{"formula": "a free-standing (110) film of 8 cation layers cut from monoclinic (P21/c) HfO2", "case": "with 1 × (O replaced by NH) on each face per 38 Å² cell", "xc": "one-shot HSE06 on r2SCAN+rVV10 orbitals and geometries", "remark": "not checked against measurements; sensitive to the arrangement of H; the k-mesh can miss a band edge", "electron affinity (from the bulk band edge, mean of both faces) [eV]": 0.89}